DFT results

Calculations on the (111) surface of LiBa2Cu3O6 (space group Fmmm) (ending in half a plane of Cu over O) with r2SCAN yield a moment within spheres of topmost atoms (Cu) of 0.55 μB.
Calculations on S vacancy in HgCdS2 (space group Pna21) (site 4a at 0.08 0.62 0.63, in the growth that favours it most) with r2SCAN+rVV10 with HSE06 band edges (remark: further charges may be stable) yield a formation energy with Fermi level at valence band top (charge +2) of -0.12 eV and a formation energy with Fermi level at valence band top (charge 0) of 1.25 eV.
With r2SCAN with HSE06 band edges, we obtain for substitutional N on the O site (NO) in berlinite (aluminium orthophosphate) (space group P3₁21) (6c (0.16, 0.74, 0.78)) an emission width at 300 K (electron capture at charge 0) of 0.87 eV.
Calculations on a H interstitial (Hᵢ) in orthorhombic BiSbSe₃ (in the growth regime where the defect forms most readily) with r2SCAN+rVV10 with HSE06 band edges yield a formation energy with Fermi level in mid gap of 0.95 eV.
With r2SCAN+rVV10, we obtain for the Cd₂SeS (001) surface (space group I4̄2d) (terminated by a half-occupied layer of Cd, with SeS beneath) a tensile surface stress averaged over directions of 0.0 N/m.
Calculations on the thorium tetraboride (100) surface (space group P4/mbm) (ThB-terminated, with B beneath) with r2SCAN yield a surface energy of 2.35 J/m2.
With r2SCAN, we obtain for the LaMgFe₂Al₇ (110) surface (space group Pbam) (Al-terminated, with MgFeAl beneath) a work function of 3.71 eV.
With r2SCAN, we obtain for the Sc₃PtAl₃Ge₂ (101̄0) surface (space group P6̄2m) (Sc-terminated, with Ge beneath) a surface energy of 1.18 J/m2.
Calculations on substitutional P on the Se site (PSe) in RbBSe₃ (space group P2₁/c) (on the 4e position, fractional coordinates 0.44, 0.68, 0.68) with r2SCAN+rVV10 with HSE06 band edges yield a transition level above valence band (+1/0) of 0.53 eV, a transition level below conduction band (+1/0) of 1.97 eV, a transition level above valence band (0/-1) of 0.86 eV and a transition level below conduction band (0/-1) of 1.64 eV.
Calculations on the Zr₅CuBi₃ (0001) surface (space group P6₃/mcm) (terminated by a half-occupied layer of Zr₂Cu, with Zr₃Bi₃ beneath) with r2SCAN yield an outer atoms move out from slab middle (Zr) of -0.24 Å and an outer atoms move out from slab middle (Cu) of -0.34 Å.
Calculations on AgOs2F12 (space group P-1) with r2SCAN+rVV10 yield a layer thickness between outermost nuclei of 7.50 Å, a layer spacing in the crystal of 8.35 Å and a shortest contact between layers of 2.79 Å.
With r2SCAN, we obtain for the KNaPrNbO₅ (001) surface (space group P4/nmm) (terminated by a half-occupied layer of K, with O beneath) an outer atoms move out from slab middle (K) of -0.40 Å.